hexagonal TaV3Te8 (P-6m2), Sb_Te center (site 4 of 4), 1-in-24 replacement / r²SCAN+rVV10 (remark: doubtful) / total spin magnetic moment of the cell: 11.78 μ_B
orthorhombic ordered Mg0.5Zn0.5S (Pna21) / DFT-LDA / calculated maximum bandgap in the neighbourhood of the Fermi energy: 2.583 eV / calculated E_gap (HOMO-LUMO): 2.583 eV
trigonal BaFeTeO6 (P312), (11-20) face, slab thickness = 5.1 Å / GGA-PBEsol / highest spin magnetic moment among all atomic sites: 2.662 μ_B
rhombohedral Ba3MgLa3Se8 (R-3m), Mg_Se[0] center (5-fold site), 30 atoms per supercell, pure elements as reference / GGA-PBEsol / formation energy E_f: 4.87 eV
trigonal Ni6BSi2 (P31m), v_Ni[0] center (13-fold site), supercell size: 27 atoms / HSE06 hybrid DFT / electronic density of states near the Fermi level (within about 0.4 eV): 0.285 states/eV per atom
monoclinic VAl2Cl8 (C2/c), neutral native vanadium interstitial, supercell size: 44 atoms / r²SCAN+D3(BJ) / total spin magnetic moment of the cell: 11 μ_B / highest spin magnetic moment among all atomic sites: 2.607 μ_B
rhombohedral CuGeAsS (R3m), P_As center, doped with 25% phosphorus / r2SCAN meta-GGA / electronic density of states near the Fermi level (within about 0.4 eV): 0.094 states/eV per atom
La2SnSe5, (100) thin film, roughly 12 angstroms thick, using the ordered phase's crystallographic axes, outermost selenium atoms replaced by sulfur / TM / electronic density of states near the Fermi level (within about 0.2 eV): 0.127 states/eV per atom
rhombohedral Ti4Rh3 (R-3), v_Ti[0] center (next to 7 Rh and 1 Ti), supercell of 28 atoms, under rhodium-rich conditions / PET-MAD-S 1.6 (machine-learned potential) / formation energy E_f: 0.47 eV
InBNP (Cm), (010) surface, 6.0 Å film / r2SCAN meta-GGA / EA: 3.86 eV
orthorhombic Ag2Cu7 (Immm) / MACE-MPA-0 (machine-learned potential) / formation energy from the elements: 0.05 eV atom⁻¹
tetragonal YIn6GaN8 (P-42m), v_N[0] center (next to 3 In and 1 Y), supercell size: 32 atoms / HSE06 hybrid DFT / calculated E_gap (HOMO-LUMO): 0.000 eV
monoclinic La2AgSi (P21/m), La_Ag[0] center, supercell size: 32 atoms / TM / electronic density of states near the Fermi level (within about 0.4 eV): 0.983 states/eV per atom
Ag3CuIn3 (P63/mmc), (0001) surface, 11.2 Å film / PET-OMAD-S (machine-learned potential) / surface formation energy: 0.85 J/m^2
Al6PAs5 (Cm), Ga substituting for Al (site 3 of 4), 1 in 18 / GGA-PBEsol / lattice parameter along the a axis: 6.912 Å / b lattice parameter: 11.97 Å / unit-cell edge length c: 6.912 Å / doped-site bond distance d_avg, averaged over the 4 nearest neighbours: 2.443 Å / change in cell volume per atom: -0.056 %
TaS2 (R-3m), Te substituting for S (site 2 of 2), 1 in 16 / DFT-LDA / electronic density of states near the Fermi level (within about 0.4 eV): 0.450 states/eV per atom